DFT results

crystal; space group; system; experiment; functional; computed band gap [eV]
SnGeBi4Te8; -; sheet, +2% uniaxial strain along a shortest lattice vector; -; HSE; 0.94
monoclinic Ni₆VNb; C2/m; uniaxial strain ε = -2% along [001]; -; GGA-PBEsol; 0.00
orthorhombic AlSb; Immm; -; AlSb (F-43m): band gap = 1.62 eV (300 K); GGA-PBE; 0.00
willemite-II Si₃N₄; I-43d; (111) biaxial strain, ε = -1%; unstrained Si3N4 (amorphous): band gap = 5.0 eV (298 K); HSE06@PBE; 5.52